First-principles data

Crystal & Space group & System & Functional & Mean separation of the defect's oxygen atom from 3 neighbouring molybdenum atoms [Å] \\
\hline
molybdenite (MoS2) & No. 194 & substitutional oxygen impurity at the sulfur site, 2H stacking, experimental cell dimensions, defect charge 0, trigonal C3v configuration & HSE06 hybrid DFT & 2.054 \\